First-principles data

With r2SCAN+rVV10, we obtain for RhAuGe₂S₆ in Pc, monoclinic a volumetric mass density of 5.06 g/cc, a signed distance to the hull of all other phases (positive above) of 23 meV per atom and a cohesive energy Ec of 4.03 eV atom⁻¹.
Calculations on Mn₃BaS₄ in Pa3̄, cubic with r2SCAN yield a volumetric mass density of 3.61 g/cc, a signed distance to the hull of all other phases (positive above) of 88 meV per atom and a cohesive energy Ec of 4.32 eV atom⁻¹.
With r2SCAN, we obtain for W2FeAl2Si4 in I4/mmm a volumetric mass density of 8.18 g/cc, a signed distance to the hull of all other phases (positive above) of 34 meV per atom, a cohesive energy Ec of 5.42 eV atom⁻¹ and a density of states at the Fermi level of 0.23 per eV per atom.
With r2SCAN, we obtain for RuZnY₂O₆ in P2₁/c, monoclinic a volumetric mass density of 6.38 g/cc, a signed distance to the hull of all other phases (positive above) of 44 meV per atom and a cohesive energy Ec of 5.91 eV atom⁻¹.
Calculations on Al₃MnTi₄ in P4/mmm, tetragonal with r2SCAN yield a volumetric mass density of 4.20 g/cc, a signed distance to the hull of all other phases (positive above) of 46 meV per atom, a cohesive energy Ec of 4.45 eV atom⁻¹ and a density of states at the Fermi level of 0.58 per eV per atom.
With r2SCAN, we obtain for WTaNaN₄ in P4/nmm, tetragonal a volumetric mass density of 8.02 g/cc, a signed distance to the hull of all other phases (positive above) of 215 meV per atom, a cohesive energy Ec of 5.79 eV atom⁻¹ and a density of states at the Fermi level of 0.12 per eV per atom.
With r2SCAN+rVV10, we obtain for RuPoBr₆ in P1̄, triclinic a volumetric mass density of 5.49 g/cc, a signed distance to the hull of all other phases (positive above) of 30 meV per atom, a cohesive energy Ec of 2.68 eV atom⁻¹ and a density of states at the Fermi level of 0.40 per eV per atom.
With r2SCAN+rVV10, we obtain for BiSnGeO5 in P21 a volumetric mass density of 6.83 g/cc, a signed distance to the hull of all other phases (positive above) of 103 meV per atom and a cohesive energy Ec of 4.68 eV atom⁻¹.
With r2SCAN, we obtain for Zr3FeC in Cmcm a volumetric mass density of 6.58 g/cc, a signed distance to the hull of all other phases (positive above) of 115 meV per atom, a cohesive energy Ec of 6.26 eV atom⁻¹ and a density of states at the Fermi level of 0.67 per eV per atom.
With r2SCAN, we obtain for SnFeW₂ in I4/mmm, tetragonal a volumetric mass density of 12.59 g/cc, a signed distance to the hull of all other phases (positive above) of 74 meV per atom, a cohesive energy Ec of 5.89 eV atom⁻¹ and a density of states at the Fermi level of 0.46 per eV per atom.
Calculations on ScOBr in P4/nmm with r2SCAN+D4 yield a volumetric mass density of 4.29 g/cc and a signed distance to the hull of all other phases (positive above) of 42 meV per atom.
Calculations on In₂GeSe₂ in P2₁/m, monoclinic with r2SCAN+rVV10 yield a volumetric mass density of 6.01 g/cc, a signed distance to the hull of all other phases (positive above) of 248 meV per atom, a cohesive energy Ec of 3.23 eV atom⁻¹ and a density of states at the Fermi level of 0.14 per eV per atom.
Calculations on YNiNbO5 in P-1 with r2SCAN+U yield a volumetric mass density of 5.69 g/cc and a signed distance to the hull of all other phases (positive above) of 57 meV per atom.
With r2SCAN, we obtain for Cu3Fe3Se8 in R-3m a volumetric mass density of 6.05 g/cc, a cohesive energy Ec of 3.52 eV atom⁻¹ and a density of states at the Fermi level of 0.71 per eV per atom.
Calculations on Na₃CoC₂O₆Cl in Fd3̄, cubic with r2SCAN+U yield a volumetric mass density of 2.75 g/cc and a signed distance to the hull of all other phases (positive above) of -5 meV per atom.
Calculations on VCu₂O₅ in C2/m, monoclinic with r2SCAN yield a volumetric mass density of 4.37 g/cc, a signed distance to the hull of all other phases (positive above) of 45 meV per atom and a cohesive energy Ec of 4.78 eV atom⁻¹.